Computed values

Compound, Symmetry, Theory, Remark, Result
rhombohedral Bi2Mg2BaO8, R-3, N12, doubtful, hole effective mass mh* harmonically averaged over directions 1.373 m_e
monoclinic AlIn2As2Sb, Cm, r2SCAN meta-GGA, doubtful, hole effective mass mh* harmonically averaged over directions 0.105 m_e
rhombohedral ordered Mg0.8Hg0.2S0.2Te0.8, R3m, rVV10, -, hole effective mass mh* harmonically averaged over directions 0.205 m_e
tetragonal Al2CO (aluminum monoxycarbide), I-42d, DFT (PBEsol), -, hole effective mass mh* harmonically averaged over directions 1.279 m_e; VRH shear modulus G 77.74 GPa; isotropic Young's modulus in the Voigt–Reuss–Hill (VRH) scheme 200.6 GPa; elastic tensor component C11 196.9 GPa; elastic tensor component C12 147.6 GPa
Mg2Cd2SeTe3, Fmm2, DFT-LDA, -, hole effective mass mh* harmonically averaged over directions 0.261 m_e
rhombohedral SnMgCl6, R-3, r²SCAN-L, -, hole effective mass mh* harmonically averaged over directions 1.106 m_e
orthorhombic Al3GaYN5, Imm2, DFT-LDA, doubtful, hole effective mass mh* harmonically averaged over directions 1.191 m_e
rhombohedral Al2ScRhS6, R-3, vdW-DF2, -, hole effective mass mh* harmonically averaged over directions 1.935 m_e; VRH shear modulus G 40.20 GPa; isotropic Young's modulus in the Voigt–Reuss–Hill (VRH) scheme 100.9 GPa; elastic tensor component C11 133.5 GPa; elastic tensor component C12 43.65 GPa; elastic tensor component C13 40.62 GPa